DFT results

Formula	Case	Functional	Remark	Result
amorphous InGaZnO4 (cooled at 3 K/ps)	Ga atom (bonded to 4 O; to 5 O without the defect; 2.38 Å from the defect) at an O vacancy holding one H (charge -1; as H on metal; the missing O was bonded to 3 Ga; nearest metals Ga at 1.9 Å, Ga at 2.4 Å, Ga at 2.5 Å, Ga at 2.7 Å and Zn at 3.4 Å)	HSE06 on r2SCAN geometries	such values missed their lab check; a learned potential made the glass; it may ionize in a larger cell; metals trap two of the electrons, and in HSE06 such forms are almost never as stable as charge +1	C_Q(⁷¹Ga) 33.0 MHz
amorphous phase of In-Ga-Zn-O with 1:3:2 cation stoichiometry	Ga atom (bonded to 4 O; 3.64 Å from the defect) at interstitial H (charge -1; as a hydroxyl; nearest metals Ga at 2.5 Å, Zn at 2.5 Å, Ga at 2.6 Å, In at 3.0 Å and Zn at 3.4 Å)	DFT (r2SCAN)	such values missed their lab check; a learned potential made the glass; metals trap two of the electrons, and in HSE06 such forms are almost never as stable as charge +1	C_Q(⁷¹Ga) 15.3 MHz; EFG tensor asymmetry 0.80
Ga2O3 (amorphous)	Ga atom (bonded to 5 O at 1.87 to 2.14 Å), defect-free, quenched sample 3	LAK on r2SCAN geometries	such values missed their lab check; a learned potential made the glass	C_Q(⁷¹Ga) -17.7 MHz